{"compound": "interstitial H near the interface of amorphous Al2O3 on SnO(001)", "system": "0.4 Å into the amorphous Al2O3 from interface 1, bonded to 1 O at charge +1, bonded to 1 Sn at charge -1", "method": "HISS", "remark": "one site in one model; shallow levels aren't counted", "stable charge across the gap of SnO [e]": 1}